DFT results

Compound & Space group & System & Functional & Remark & Hole effective mass m$_{h}$* harmonically averaged over directions [m_e] \\
\hline
orthorhombic ordered Zr$_{0.75}$Hf$_{0.25}$O$_{2}$ & Pmm2 & shear strain of +3% between the [100] and [010] directions & r2SCAN & doubtful & 1.221 \\